## stepped Si(001)-(2×1) with rebonded SB steps, H-terminated except at the reaction site, reaction AsH3(g) → AsH2* + H* (dissociative adsorption) at the two atoms of the upper terrace's last dimer (bare Si and bare Si), lateral cell area of 4.73 nm²
r2SCAN+rVV10 results
remark: this method missed its lab check on barriers
activation energy from the adsorbed state: 0.44 eV
transition-state energy relative to the separated reactants: -0.20 eV
energy barrier of the reverse step: 2.29 eV

## the second transition state in the aqueous cleavage of the Si-Si bond of Si(SiH3)F2-SiH3 (a cluster model of silicon) by HF, 2 further explicit waters, etchant at 1 mol/L, associative path; at this point: Si-Si breaks and H transfer
ωB97M-V/SMD//B3LYP-D4 results
Si-Si Wiberg bond order (bond to the leaving group): 0.33
IAO atomic charge at the Si centre: 1.54 e
net atomic charge of the leaving Si from IAO population analysis: -0.15 e

## zincblende AlAs, O at the As position (O_{As}), most stable geometry for each charge state
DFT-r2SCAN results
remark: not checked against measurements
relaxation volume in charge state 0: -21.7 Å^3
slope of the defect formation energy versus biaxial strain in the (001) plane (tensile positive) for charge state 0: 108 meV/%
dE_f/dε for uniaxial stress ∥ [110] (ε > 0 in tension, q = 0, min. over orientations): 8 meV/%
dE_f/dε for uniaxial stress ∥ [110] (ε > 0 in tension, q = 0, max. over orientations): 98 meV/%

## gas-phase dissociative electron attachment e⁻ + Ta(NEt)H3 → Ta(NEt)H2 + H⁻
CCSD(T)//ωB97X-D3(BJ) results
remark: not checked against measurements
E_th (thermochemical, 0 K): 2.71 eV

## CH3N(CH)CHCHNCH3 adsorbed on Co/Si-terminated CoSi(100)
optB88-vdW//rev-vdW-DF2 results
remark: the same calculation in rev-vdW-DF2 missed its lab check
E_f [CH4(g)/NH3(g)/H2(g) reference]: 4.71 eV

## gas-phase ion-pair formation e⁻ + SiMe(CF3) → Si(CF3)⁺ (rearranged) + CH3⁻ + e⁻
CCSD(T)//ωB97X-D3(BJ) results
remark: not checked against measurements
E_th (thermochemical, 0 K): 9.79 eV

## ZrO2 (polar orthorhombic Pca2₁) doped with Ba on 6.25% of the cation sublattice and charge-balanced by vacancies on 3.12% of O sites, (111) growth plane, -2% biaxial strain, disorder represented by a single quasi-random Zr30Ba2O62 supercell
DFT (LDA) results
remark: not checked against measurements
mean static dielectric constant at fixed strain: 24.5
ε_⊥ (static, normal to the film plane, fixed strain): 27.1
orientationally averaged ε_∞: 5.44
clamped static relative permittivity along a (long axis): 21.1
static dielectric tensor component ε_22 at constant strain: 23.7
static dielectric constant along the polar c axis at fixed strain: 28.8

## ferroelectric orthorhombic HfO2, defect pair of Al at the Hf position and N at the O position (Al_{Hf}–N_{O}), most stable geometry for each charge state
DFT-r2SCAN results
remark: the supercell may bias an open shell's anisotropy; not checked against measurements
rate of change of the formation energy with equibiaxial tensile strain in (001), charge -1, Fermi level at the top of the valence band: 34 meV/%
strain derivative of the defect formation energy under uniaxial tension along [100], charge state -1, Fermi level at the VBM: 2 meV/%

## (Al, F) co-doped rutile TiO2 with 1 Al replacing Ti and 1 F replacing O in 8 formula units, lowest-energy configuration found, (110) film epitaxially strained to IrO2, space group Cm
r2SCAN+rVV10 results
remark: not checked against measurements
average Al bond length: 1.922 Å
shortest Al–ligand distance: 1.876 Å
ECoN(Al): 5.9
maximum displacement d_max of Al from its ideal site: 0.03 Å
average Ti bond length: 1.930 Å
shortest Ti–ligand distance: 1.799 Å

## one boron atom incorporated on the tantalum sublattice of TaSi2 at 1.2 Å below the silicon-terminated (10-12) face, relaxed B position: off-site
RPBE on rescaled rev-vdW-DF2 geometries results
remark: the same calculation in rev-vdW-DF2 missed its lab check on pure metals; metastable, as the impurity lies over 1 eV lower away from the site; reference state: metastable, as the impurity lies lower away from the site
segregation energy ΔE_seg referenced to a like site 4.2 Å beneath the surface (negative values favour this site): -1.26 eV

## WSi2 (100) [I4/mmm], silicon atom 0.46 Å under the top atom of a C11b-type slab, 16.1 Å thick, cut across an interlayer gap of 1.61 Å, tungsten and silicon terminating both faces, geometry optimized in a (1×1) cell
DFT-r2SCAN results
atomic displacement along the outward surface normal from the bulk-truncated position: -0.12 Å
in-plane shift Δr_∥ from the bulk lattice site: 0.11 Å
Bader effective charge Q: -0.05 e
closest Si–Si separation: 2.464 Å

## amorphous SiO2 surface with 4.1 OH groups per nm² after chemisorption of Mo(CO)6 as Mo(CO)5* with elimination of CO, reaction Mo(CO)5* + H2 → Mo(CO)5(H2) (which leaves the surface), at a gas pressure of 10 Pa, in a 1.45 nm² simulation cell
transition-state theory on r2SCAN+rVV10 results
remark: not checked against measurements; one patch of a glass that a learned potential made; the slab has a lower form
activation energy of the reaction from the adsorbed state, from the local Arrhenius slope at 250 °C: 0.43 eV
log₁₀ of the Arrhenius prefactor for the surface reaction starting from the adsorbed state, in s⁻¹, at 250 °C: 10.7
log10 of the rate constant from the adsorbed state in s⁻¹ at 250 °C: 6.6
log10 of the rate constant of the reverse reaction in s⁻¹ at 250 °C: 10.4
Arrhenius activation energy for desorption of the gaseous product at 250 °C: 0.71 eV
log10 of the product desorption prefactor in s⁻¹ (250 °C): 18.1

## a-In–Ga–Zn–O with cation ratio In:Ga:Zn = 2:1:3, Zn atom (bonded to 4 O; 3.54 Å from the defect) at an O vacancy (charge +2; the missing O was bonded to 1 In, 1 Ga and 2 Zn; nearest metals Zn at 2.1 Å, Zn at 2.1 Å, In at 2.4 Å, Ga at 2.6 Å and In at 3.0 Å)
DFT-r2SCAN results
remark: not checked against measurements; a learned potential made the glass; without the cell's charged background, about 0.2 eV higher per unit of positive charge; with the core hole its sign may differ
initial-state zinc 1s core-electron binding energy minus its mean value in the film without defects: 0.07 eV
initial-state Zn 1s core-level shift (CLS) from the same atom's binding energy in the pristine structure: 0.10 eV

## Cs4Au7Sn2 [R-3m]
DFT-r2SCAN results
a-axis length of the hexagonal cell: 6.932 Å
c (hexagonal axes): 29.615 Å

## C-doped SrTiO3 perovskite (1 C replacing Ti per 8 f.u.), stress-free, space group P1, pseudocubic axes a ≤ b ≤ c
PBEsol on r2SCAN+rVV10 geometries results
remark: not checked against measurements
mean Z*_aa(C): 2.17 e
mean carbon dynamical effective charge along the b axis: 2.62 e
mean Born effective charge Z*_cc of C: 2.88 e
mean Z*_aa(O): -2.77 e
mean oxygen dynamical effective charge along the b axis: -2.80 e
mean Born effective charge Z*_cc of O: -2.79 e

## substrate-free 1L 2H-MoSe2 with one K adatom
r2SCAN+rVV10 results
remark: depends on the cell's size; a carrier spreads over the cell; not checked against measurements
neutral defect formation energy referenced to bcc K: -0.80 eV